Computed values

Within HSE06, the (111) NiSi64 surface [P-43m] (Ni termination above 16 Si, from the bulk band edges) is found to have a VBM depth below vacuum of 5.29 eV.